Within r2SCAN meta-GGA, RuSi3 (P-1) is found to have an atomic volume of 16.4 A^3/atom.